Hf6MnVN2 in Amm2 by DFT-PBEsol (remark: doubtful: the cell and its end members may not have kept one structure) → energy of mixing from Hf3MnN and Hf3VN in the Cmcm structure 18.38 meV/atom